Relaxed structures from a DFT study of randomly placed Br atoms on Cu sites in Cu (Fm-3m); 5.8 per 100 lattice sites

They can include metastable forms, forms that only their symmetry keeps from distorting, and reference structures, such as a clean host or a free molecule. Many lattices were held, and may come from another functional. Learned potentials proposed many of the starting structures, and made any amorphous part.

A periodic cell (12 Br and 196 Cu atoms), relaxed in PBEsol with the lattice free:
208
Lattice="3.6709 -9.027 9.074 3.5876 -7.2699 -10.9041 12.7303 5.4372 0.0678" pbc="T T T"
Cu 9.06 -3.877 -9.292
Cu 7.141 -5.532 -9.17
Cu 5.304 -7.257 -9.116
Cu 10.973 -5.424 -9.085
Cu 12.773 -3.727 -8.985
Cu 16.297 -3.665 -9.044
Cu 14.62 -1.884 -8.921
Cu 8.936 -8.987 -7.429
Cu 7.075 -7.282 -7.383
Cu 9.25 -5.448 -7.379
Cu 5.351 -9.103 -7.319
Cu 10.969 -7.225 -7.313
Cu 5.298 -5.487 -7.315
Cu 3.588 -7.307 -7.245
Cu 12.763 -5.476 -7.213
Cu 16.325 -5.484 -7.249
Cu 11.026 -3.691 -7.183
Cu 14.539 -3.696 -7.214
Cu 12.816 -1.86 -7.127
Br 7.445 -3.833 -6.954
Cu 14.668 0.008 -7.037
Cu 7.212 -9.209 -5.654
Cu 5.387 -10.993 -5.578
Cu 5.322 -7.288 -5.525
Cu 16.338 -7.255 -5.451
Cu 8.971 -10.927 -5.443
Cu 10.812 -8.932 -5.419
Cu 12.698 -7.233 -5.43
Br 8.841 -7.083 -5.423
Cu 14.531 -5.476 -5.418
Cu 3.736 -5.427 -5.41
Cu 10.989 -5.375 -5.4
Cu 16.295 -3.717 -5.448
Cu 12.782 -3.648 -5.368
Cu 14.613 -1.92 -5.375
Cu 6.916 -5.487 -5.284
Cu 9.233 -3.606 -5.271
Cu 5.328 -3.525 -5.328
Cu 11.055 -1.846 -5.292
Cu 7.243 -1.719 -5.317
Cu 12.824 -0.013 -5.296
Cu 9.004 -12.762 -3.693
Cu 7.244 -10.995 -3.727
Cu 10.757 -10.912 -3.655
Br 5.595 -9.059 -3.664
Cu 16.332 -9.007 -3.673
Cu 14.577 -10.954 -3.649
Cu 9.009 -9.1 -3.64
Cu 12.57 -8.981 -3.637
Cu 3.643 -7.298 -3.56
Cu 18.147 -7.279 -3.645
Cu 10.866 -7.151 -3.609
Cu 14.515 -7.233 -3.636
Cu 16.314 -5.514 -3.611
Cu 12.737 -5.431 -3.601
Cu 14.574 -3.695 -3.585
Cu 7.253 -3.65 -3.62
Cu 9.183 -1.797 -3.621
Cu 5.38 -1.71 -3.644
Cu 10.932 0.008 -3.595
Cu 7.299 0.083 -3.644
Cu 12.667 1.94 -3.553
Cu 5.393 -5.384 -3.485
Cu 9.085 -5.329 -3.467
Cu 10.944 -3.645 -3.542
Cu 3.672 -3.477 -3.522
Cu 12.739 -1.921 -3.504
Cu 7.247 -7.096 -3.392
Br 14.536 0.085 -3.431
Cu 8.892 -10.911 -1.963
Cu 14.325 -9.095 -2.043
Cu 10.778 -8.972 -1.951
Cu 8.972 -14.527 -1.86
Cu 10.821 -12.823 -1.949
Cu 14.504 -12.828 -1.925
Cu 7.207 -12.697 -1.885
Cu 12.691 -10.971 -1.947
Cu 12.621 -7.159 -1.881
Cu 5.499 -10.907 -1.759
Cu 19.928 -10.854 -1.778
Cu 18.239 -8.967 -1.77
Cu 16.471 -7.187 -1.832
Cu 10.904 -5.411 -1.757
Cu 14.544 -5.431 -1.8
Cu 1.772 -3.38 -1.8
Br 7.254 -1.806 -1.784
Cu 3.6 -1.711 -1.787
Cu 12.561 0.01 -1.76
Cu 5.382 0.065 -1.832
Cu 9.208 0.051 -1.773
Cu 10.92 1.859 -1.774
Cu 12.67 3.693 -1.754
Cu 7.354 -9.014 -1.699
Cu 5.448 -7.208 -1.668
Cu 9.088 -7.181 -1.745
Cu 3.756 -5.452 -1.721
Cu 7.27 -5.358 -1.694
Cu 12.732 -3.689 -1.74
Cu 16.349 -3.713 -1.672
Cu 5.387 -3.603 -1.72
Cu 9.171 -3.626 -1.716
Cu 14.56 -2.047 -1.725
Cu 10.938 -1.839 -1.749
Br 16.346 -10.606 -1.54
Cu 12.52 -8.977 -0.288
Br 10.574 -10.979 -0.203
Cu 8.876 -12.801 -0.072
Cu 14.476 -11.211 -0.084
Cu 5.412 1.702 -0.061
Cu 7.186 -14.504 0.001
Cu 7.285 -10.829 0.031
Cu 5.503 -9.075 0.031
Br 14.688 -7.568 -0.05
Cu 3.688 -7.372 0.04
Cu 7.276 -7.224 0.034
Cu 10.898 -7.168 0.035
Cu 3.623 -3.496 -0.014
Cu 1.747 -1.744 0.013
Cu 3.555 0.011 -0.01
Br 14.565 -0.035 0.007
Cu 9.147 1.821 0.017
Cu 12.66 1.877 0.035
Cu 10.919 3.61 0.044
Cu 9.08 -8.933 0.065
Cu 18.29 -7.167 0.114
Cu 5.48 -5.42 0.066
Cu 9.092 -5.396 0.064
Cu 12.702 -5.421 0.054
Cu 16.458 -5.413 0.118
Cu 14.551 -3.718 0.106
Cu 7.289 -3.621 0.121
Cu 10.918 -3.648 0.06
Cu 12.681 -1.909 0.053
Cu 9.193 -1.795 0.11
Cu 5.387 -1.701 0.095
Cu 10.923 -0.003 0.059
Cu 7.326 0.11 0.059
Cu 16.706 -8.986 0.336
Br 13.008 -10.389 1.639
Cu 5.318 -3.598 1.695
Cu 7.279 -9 1.834
Cu 5.448 -7.267 1.808
Cu 9.093 -7.216 1.831
Cu 3.668 -5.475 1.839
Cu 7.289 -5.514 1.8
Cu 1.772 -3.577 1.819
Cu 9.165 -3.61 1.828
Cu 3.541 -1.771 1.781
Cu 7.315 -1.676 1.773
Cu 9.163 0.041 1.819
Cu 5.452 0.077 1.799
Cu 7.298 -12.608 1.866
Cu 5.514 -10.794 1.854
Cu 9.016 -10.755 1.913
Cu 10.881 -8.884 1.896
Cu 12.733 -7.162 1.918
Cu 10.929 -5.432 1.861
Cu 14.593 -5.418 1.926
Cu 12.749 -3.667 1.857
Cu 16.376 -3.645 1.891
Cu 14.529 -1.913 1.915
Cu 10.958 -1.823 1.871
Cu 12.669 -0.013 1.902
Cu 10.942 1.805 1.854
Cu 14.857 -8.933 2.122
Cu 16.572 -7.151 2.051
Cu 3.579 -3.669 3.54
Br 6.998 -3.608 3.497
Cu 5.46 -9.004 3.62
Cu 9.121 -8.99 3.646
Cu 3.597 -7.287 3.594
Cu 7.275 -7.257 3.632
Cu 5.374 -5.568 3.63
Cu 9.161 -5.551 3.601
Cu 10.987 -3.628 3.609
Cu 9.175 -1.678 3.602
Cu 14.533 -0.046 3.634
Cu 5.578 -12.53 3.682
Cu 7.278 -10.751 3.666
Cu 10.972 -7.206 3.687
Cu 14.614 -7.146 3.742
Cu 12.768 -5.414 3.683
Cu 16.401 -5.355 3.722
Cu 14.544 -3.627 3.696
Cu 12.735 -1.823 3.671
Cu 10.946 0.014 3.679
Cu 12.801 -8.962 3.758
Cu 5.453 -10.733 5.441
Cu 7.261 -8.992 5.443
Cu 5.395 -7.283 5.427
Cu 9.108 -7.261 5.441
Cu 3.605 -5.476 5.379
Cu 12.814 -7.223 5.491
Cu 7.2 -5.598 5.488
Cu 11.02 -5.509 5.481
Cu 14.556 -5.357 5.507
Br 9.188 -3.651 5.483
Cu 12.757 -3.607 5.477
Cu 16.345 -3.578 5.481
Cu 14.534 -1.807 5.469
Cu 10.987 -1.728 5.486
Cu 7.215 -7.29 7.247
Cu 10.977 -7.256 7.248
Cu 3.605 -7.244 7.222
Cu 5.411 -9.013 7.252
Cu 9.072 -5.561 7.283
Cu 12.788 -5.445 7.261
Cu 14.576 -3.572 7.267

A periodic cell (12 Br and 196 Cu atoms), relaxed in PBEsol with the lattice free:
208
Lattice="3.5508 -7.283 -10.9249 -10.9555 3.556 -7.3269 7.2971 10.8805 -3.5473" pbc="T T T"
Cu -1.648 3.607 -19.967
Cu 0.059 5.41 -19.913
Cu -1.736 1.664 -18.223
Cu 0.063 3.591 -18.177
Cu -1.733 5.534 -18.173
Cu 0.075 7.153 -18.18
Cu -7.284 -3.629 -18.149
Cu -3.532 -0.044 -18.051
Cu 1.833 5.381 -18.122
Cu -5.417 -1.851 -18.027
Br -2.109 3.588 -16.604
Cu -5.454 -3.667 -16.375
Cu 3.425 1.731 -16.392
Cu 5.268 3.606 -16.369
Br -0.012 8.932 -16.367
Cu -7.302 -1.872 -16.331
Cu -3.593 -1.863 -16.317
Cu -1.801 -0.073 -16.325
Cu -0.016 1.74 -16.339
Cu 1.741 3.575 -16.316
Cu 0.033 5.426 -16.306
Cu 3.579 5.355 -16.292
Cu 1.901 7.125 -16.279
Cu -1.902 7.164 -16.312
Cu -5.477 -0.152 -16.172
Cu -3.751 5.524 -16.247
Cu -3.611 1.613 -16.115
Cu 3.296 -0.129 -14.685
Cu -3.664 -3.721 -14.563
Cu -5.371 -1.93 -14.562
Cu 1.591 -1.902 -14.643
Cu -0.101 -0.073 -14.551
Cu -7.368 -0.028 -14.573
Cu -1.893 -1.862 -14.52
Cu -5.514 1.777 -14.542
Cu 1.669 1.765 -14.531
Cu -3.671 3.601 -14.452
Cu -0.04 3.575 -14.482
Cu 3.438 3.64 -14.507
Cu -1.831 5.433 -14.479
Cu 1.735 5.381 -14.473
Cu -3.64 7.26 -14.533
Cu -1.885 9.035 -14.501
Br -0.122 -3.837 -14.427
Cu -3.633 -0.114 -14.45
Cu -1.798 1.707 -14.432
Cu 5.365 5.355 -14.434
Cu -0.028 7.136 -14.438
Cu 3.565 7.149 -14.434
Cu 1.838 8.988 -14.439
Cu 7.347 3.723 -14.339
Br 5.29 1.931 -14.156
Cu 5.443 -0.414 -13.607
Cu 3.361 -1.931 -13.021
Cu 1.594 -0.072 -12.794
Cu -5.43 -0.011 -12.759
Cu -7.3 1.728 -12.799
Cu -3.645 1.768 -12.766
Cu -5.497 3.614 -12.781
Cu -3.623 5.399 -12.756
Cu -5.309 7.204 -12.762
Cu -3.658 -1.907 -12.698
Cu -1.868 -0.093 -12.679
Cu -0.078 1.759 -12.676
Cu -1.854 3.572 -12.717
Cu 1.69 3.597 -12.662
Cu -0.075 5.366 -12.688
Cu 3.53 5.361 -12.65
Cu -1.83 7.217 -12.721
Cu 1.74 7.177 -12.673
Cu -3.579 9.005 -12.729
Cu -0.047 9.014 -12.713
Cu 3.575 8.959 -12.678
Cu -1.867 10.782 -12.715
Cu -0.134 -5.636 -12.647
Cu -1.974 -3.728 -12.632
Cu 1.718 -3.681 -12.588
Cu -0.125 -1.846 -12.635
Cu 3.348 1.831 -12.648
Cu 7.505 1.983 -12.62
Cu 9.182 3.714 -12.6
Cu 7.208 5.436 -12.583
Cu 5.359 7.149 -12.647
Cu 5.421 3.704 -12.505
Br 5.377 -3.219 -12.208
Br 6.565 0.035 -11.448
Cu -5.444 1.792 -11.052
Br 3.471 -0.239 -11.049
Cu -7.327 -0.052 -10.996
Cu -9.27 1.615 -11.028
Cu -3.668 3.575 -10.969
Cu -5.353 5.435 -10.951
Cu -0.121 -3.732 -10.859
Cu -1.912 -1.914 -10.882
Cu 1.616 -1.949 -10.853
Cu -3.707 -0.068 -10.949
Cu -0.129 -0.067 -10.875
Cu -1.913 1.741 -10.927
Cu -0.124 3.568 -10.884
Cu -7.175 3.829 -10.949
Cu -1.871 5.374 -10.931
Cu 1.689 5.376 -10.892
Cu -3.563 7.195 -10.924
Cu -0.089 7.188 -10.921
Cu 3.511 7.169 -10.888
Cu -5.176 9.019 -10.858
Cu -1.823 9.024 -10.899
Cu 1.711 8.998 -10.916
Cu -0.039 10.788 -10.854
Cu -3.505 10.88 -10.855
Cu 1.77 -5.432 -10.813
Cu 1.637 1.809 -10.847
Cu 3.508 3.597 -10.845
Cu 7.289 3.679 -10.787
Cu 5.362 5.411 -10.829
Cu 9.02 5.455 -10.845
Cu 7.183 7.197 -10.845
Cu -1.806 12.706 -10.79
Cu 5.397 2.032 -10.658
Cu 3.502 -3.609 -10.628
Cu 5.466 -1.827 -10.231
Cu -5.496 -0.109 -9.179
Cu -3.731 1.738 -9.175
Br -7.333 1.901 -9.23
Cu -6.955 9.007 -9.199
Cu -0.134 -1.902 -9.086
Cu -1.969 -0.093 -9.148
Cu -0.152 1.723 -9.12
Cu -1.935 3.543 -9.145
Cu 1.69 3.576 -9.108
Cu -5.378 3.661 -9.149
Cu -3.618 5.396 -9.128
Cu -0.14 5.368 -9.129
Cu 3.501 5.372 -9.12
Cu -7.141 5.473 -9.053
Cu -5.311 7.204 -9.075
Cu -1.843 7.2 -9.103
Cu 1.655 7.181 -9.143
Cu 5.329 7.155 -9.105
Cu -0.077 8.993 -9.093
Cu 3.486 8.981 -9.14
Cu 1.732 10.787 -9.086
Cu -1.758 10.863 -9.056
Cu 1.715 -3.659 -9.013
Cu 1.656 -0.076 -9.038
Cu 3.552 1.82 -9.022
Cu 5.395 3.715 -8.983
Cu -9.03 3.753 -8.991
Cu 7.243 5.455 -9.03
Cu -3.52 9.039 -9.045
Cu 0.025 12.654 -9.047
Cu 3.503 -1.801 -8.839
Cu 5.448 0.119 -8.8
Cu 3.439 7.15 -7.479
Cu -1.974 -1.925 -7.356
Cu -3.781 -0.111 -7.39
Cu -0.206 -0.105 -7.379
Cu -1.988 1.7 -7.392
Cu 1.687 1.755 -7.42
Cu -3.722 3.545 -7.351
Cu -0.163 3.528 -7.396
Cu 1.603 5.354 -7.385
Cu 1.673 -1.846 -7.26
Cu -5.484 1.744 -7.31
Cu 3.527 3.59 -7.34
Cu -5.397 5.41 -7.281
Cu -1.907 5.359 -7.333
Cu 5.496 5.487 -7.271
Cu -3.587 7.2 -7.292
Cu -0.116 7.176 -7.285
Cu 7.265 7.241 -7.254
Cu 5.355 8.87 -7.33
Cu -1.829 9.027 -7.255
Cu 1.636 8.973 -7.305
Cu 3.51 10.788 -7.289
Cu 3.58 0.074 -7.211
Cu 5.441 1.917 -7.2
Cu -7.225 3.692 -7.223
Cu -0.04 10.807 -7.232
Cu 1.723 12.551 -7.243
Cu -0.27 1.709 -5.657
Cu 1.589 3.43 -5.698
Cu -0.218 -1.945 -5.574
Cu -2.008 -0.159 -5.59
Cu -3.751 1.647 -5.607
Cu -1.966 3.517 -5.65
Br 3.606 8.774 -5.558
Cu 1.708 -3.585 -5.512
Cu 3.736 1.987 -5.458
Cu -5.484 3.56 -5.521
Cu -0.189 5.308 -5.541
Cu -3.668 5.409 -5.541
Br 3.673 5.457 -5.509
Cu -1.912 7.189 -5.504
Cu 1.529 7.048 -5.449
Cu 5.793 7.297 -5.338
Cu 7.404 9.154 -5.303
Cu 5.411 10.815 -5.305
Br 1.727 0.144 -5.115
Cu -0.262 3.503 -3.907
Cu -1.981 1.547 -3.811
Cu 1.671 4.909 -3.841
Cu -0.311 -0.303 -3.713
Cu 2.097 2.265 -3.586
Cu 3.979 3.691 -3.589
Cu 4.143 7.302 -3.499
Cu 5.73 9.188 -3.442
Br 0.047 1.723 -2.237

A periodic cell (12 Br and 196 Cu atoms), relaxed in PBEsol with the lattice free:
208
Lattice="0.0297 7.303 10.9154 -0.0143 -10.8767 7.225 14.5319 0.0315 0.0185" pbc="T T T"
Cu 3.698 -1.75 1.797
Cu 7.257 -1.767 1.818
Br 10.759 -1.702 1.829
Cu 14.528 -1.732 1.837
Cu 5.474 -0.023 1.821
Cu 1.844 0.08 1.777
Cu 8.974 0.116 1.827
Cu 12.787 0.093 1.805
Cu 14.389 -3.623 3.499
Cu 3.774 -3.502 3.524
Cu 1.918 -1.654 3.501
Cu 9.057 -5.401 3.623
Cu 7.288 -3.562 3.611
Cu 5.517 -1.756 3.632
Cu 0.009 0.079 3.573
Cu 12.62 1.784 3.629
Cu 10.854 -3.606 3.67
Cu 8.996 -1.756 3.736
Cu 12.721 -1.725 3.67
Cu 3.731 0.015 3.654
Cu 7.271 0.024 3.682
Cu 10.857 0.097 3.735
Cu 1.935 1.718 3.673
Cu 5.488 1.824 3.701
Cu 9.056 1.793 3.726
Cu 1.839 -3.659 4.924
Cu 5.417 -7.26 5.145
Cu 3.713 -5.42 5.067
Cu 1.725 -7.435 5.18
Cu 14.315 -5.443 5.228
Cu 12.643 -7.28 5.345
Cu 9.092 -7.236 5.353
Cu 10.843 -5.444 5.392
Cu 7.273 -5.332 5.39
Cu 5.521 -3.568 5.377
Cu 9.089 -3.581 5.419
Cu 12.59 -3.633 5.375
Cu 3.713 -1.717 5.398
Cu 7.255 -1.78 5.486
Cu 10.902 -1.756 5.459
Cu 5.486 0.035 5.455
Cu 9.068 0.034 5.494
Cu 1.948 0.106 5.504
Cu 12.674 0.102 5.454
Cu 0.023 1.757 5.491
Cu 3.708 1.841 5.506
Cu 7.277 1.852 5.499
Cu 10.868 1.88 5.495
Cu 1.922 3.635 5.508
Cu 5.485 3.642 5.527
Cu 9.082 3.676 5.497
Br 0.29 -1.846 5.558
Cu 12.641 3.661 5.563
Cu 1.702 -5.465 6.506
Cu 9.094 -9.175 7.13
Cu 1.784 -9.117 7.147
Br 6.997 -7.342 7.085
Cu 10.892 -7.271 7.121
Cu 14.47 -7.328 7.051
Cu 5.388 -9.262 7.184
Cu 12.68 -9.06 7.18
Br 3.661 -6.946 7.24
Cu 12.615 -5.476 7.159
Cu 9.143 -5.274 7.184
Br 3.273 -3.584 7.163
Cu 10.949 -3.59 7.247
Cu 14.258 -3.601 7.228
Cu 9.13 -1.867 7.198
Cu 7.177 0.044 7.199
Cu 10.944 0.065 7.227
Cu 9.088 1.933 7.246
Cu 0.017 3.584 7.222
Cu 14.513 -10.817 7.252
Cu 5.529 -5.177 7.297
Cu 7.307 -3.546 7.277
Cu 5.493 -1.768 7.318
Cu 12.636 -1.729 7.328
Cu 3.784 0.064 7.264
Cu 14.464 0.154 7.324
Cu 1.857 1.912 7.252
Cu 5.493 1.876 7.314
Cu 12.711 1.882 7.295
Cu 3.687 3.645 7.316
Cu 7.285 3.672 7.307
Cu 10.885 3.694 7.29
Cu 1.85 -1.584 7.521
Br 0.603 -5.438 8.659
Cu 0.004 -9.064 8.931
Cu 12.602 -7.288 8.949
Cu 10.883 -9.115 9.016
Br 8.854 -0.016 8.958
Cu 10.926 1.964 9.022
Br 0.094 5.468 9.036
Cu 3.731 -9.155 9.092
Cu 7.155 -9.139 9.116
Cu 1.975 -7.498 9.125
Br 9.158 -7.101 9.147
Cu 10.989 -5.349 9.064
Cu 9.1 -3.591 9.098
Cu 12.68 -3.601 9.129
Cu 10.916 -1.881 9.067
Cu 14.431 -1.82 9.148
Cu 12.752 0.079 9.069
Cu 7.198 1.963 9.145
Cu 5.474 3.726 9.13
Cu 9.086 3.699 9.086
Cu 12.674 3.684 9.096
Cu 3.669 5.467 9.099
Cu 7.266 5.489 9.074
Cu 10.905 5.498 9.082
Cu 7.213 -5.259 9.17
Cu 5.482 -3.557 9.215
Cu 7.203 -1.875 9.159
Cu 5.484 0.063 9.163
Cu 3.786 1.942 9.157
Cu 14.494 1.972 9.156
Cu 1.931 3.612 9.155
Cu 5.481 -7.222 9.255
Cu 3.78 -5.384 9.331
Cu 1.88 -3.417 9.347
Cu 3.785 -1.735 9.283
Br 1.911 0.216 9.277
Cu 10.898 3.673 10.847
Cu 9.034 5.508 10.829
Cu 10.882 -3.59 10.928
Cu 12.739 -1.853 10.947
Cu 12.791 1.994 10.934
Cu 7.273 3.752 10.909
Cu 5.483 5.524 10.903
Cu 12.73 5.519 10.915
Cu 3.648 7.282 10.879
Cu 7.301 7.274 10.884
Cu 3.674 -7.284 10.958
Cu 7.241 -7.227 10.997
Cu 10.93 -7.215 10.956
Br 14.397 -7.245 10.957
Cu 1.963 -5.386 11.004
Cu 5.52 -5.408 11.002
Cu 9.066 -5.315 10.994
Cu 12.616 -5.335 10.956
Cu 3.718 -3.568 11.012
Cu 7.273 -3.59 11.002
Cu 14.524 -3.56 10.99
Cu 9.032 -1.901 11.007
Cu 5.515 -1.748 11.017
Cu 7.238 0.068 11.026
Br 11.009 0.125 10.973
Cu 14.462 0.058 10.99
Cu 5.492 1.899 10.98
Cu 9.015 2.016 10.954
Cu 0.059 3.667 11.031
Cu 3.69 3.713 10.981
Cu 1.922 5.489 11.021
Cu 1.829 -1.786 11.064
Cu 3.755 0.099 11.104
Cu 1.869 1.994 11.112
Cu 0.004 -5.387 12.735
Cu 3.709 -5.441 12.727
Cu 10.854 -5.401 12.733
Cu 1.825 -3.633 12.713
Cu 12.695 -3.597 12.731
Cu 3.672 -1.802 12.728
Cu 14.504 -1.756 12.728
Cu 1.805 0.02 12.738
Cu 14.51 1.844 12.749
Cu 7.307 1.902 12.722
Cu 5.539 3.739 12.702
Cu 9.022 3.696 12.744
Cu 12.724 3.704 12.707
Cu 7.28 -5.417 12.756
Cu 5.492 -3.605 12.761
Cu 9.09 -3.609 12.784
Cu 7.297 -1.775 12.767
Cu 10.877 -1.849 12.79
Cu 12.723 0.032 12.79
Cu 5.517 0.06 12.798
Cu 9.053 0.06 12.771
Cu 3.695 1.915 12.801
Cu 10.843 1.981 12.767
Cu 1.853 3.724 12.851
Cu 1.913 -5.441 14.432
Cu 1.822 -1.858 14.425
Cu 3.634 -0.021 14.418
Cu 5.463 -5.42 14.518
Cu 9.074 -5.412 14.529
Cu 12.651 -5.398 14.461
Cu 3.654 -3.636 14.472
Cu 7.278 -3.623 14.509
Cu 10.892 -3.611 14.531
Cu 14.519 -3.53 14.453
Cu 5.473 -1.821 14.479
Cu 9.089 -1.78 14.523
Cu 12.682 -1.792 14.51
Cu 10.877 0.047 14.512
Cu 14.464 0.012 14.478
Cu 7.334 0.072 14.504
Cu 1.768 1.745 14.457
Cu 5.579 1.936 14.459
Cu 12.618 1.878 14.46
Cu 7.276 -1.863 16.218
Cu 3.668 -1.826 16.219
Cu 5.449 -3.619 16.278
Cu 9.079 -3.613 16.278
Cu 1.911 -3.548 16.285
Cu 12.656 -3.523 16.301
Cu 10.87 -1.758 16.283
Cu 14.514 -1.803 16.264
Cu 10.922 -3.521 18.047
